## ordered SrS₀.₅Te₀.₅ (R3̄m)
M06-SX results
calculated band-gap energy: 2.4 eV

## LaPd₂Al (R3̄m)
rSCAN results
calculated band-gap energy: 0.0 eV